Calculated properties

crystal, symmetry, theory, unscreened plasma energy of free electrons [eV], least unscreened plasma energy over polarisations [eV], plasmonic quality −ε1/ε2 at 633 nm, sunlight absorbed by an opaque piece [%], daylight through a 10 nm film [%], width of hyperbolic range [eV]
orthorhombic B3Cr2, Cmcm, r2SCAN meta-GGA, 2.35, 1.87, 0.01, 42, 23, 0.00